{"compound": "Ru(CH₂CHCH₂)* dissociation to Ru(CH₂CCH₂)* + H* at the (0001) surface of ruthenium", "method": "rev-vdW-DF2", "remark": "this method missed its lab check", "energy barrier for the surface reaction from the adsorbed initial state [eV]": 0.58}